compound & space group & system & method & remark & result \\
\hline
TaCo2Al & No. 123 & - & DFT-r2SCAN & - & average DOS within approximately ±0.2 eV of the Fermi level 0.646 states/eV per atom; ⟨vF⟩ 4.041 10⁵ m/s \\
WRu & No. 166 & (11-20) surface, 5.5 Å film & DFT-PBEsol & - & average DOS within approximately ±0.2 eV of the Fermi level 1.142 states/eV per atom \\
magnesia & - & (110) surface, 19.3 Å film & DFT-r2SCAN & - & mean nearest-neighbour (NN) spacing 2.068 angstrom; distance between the top and bottom atomic planes of the slab 17.74 angstrom; shortest interatomic distance 1.999 angstrom \\
Cr3Si-type Mo3Al & - & Vac_Mo[0] defect, 32-atom cell, Mo-rich & DFT-PBE & doubtful: it includes the strain energy of another functional's geometry & defect formation energy 3.2 eV \\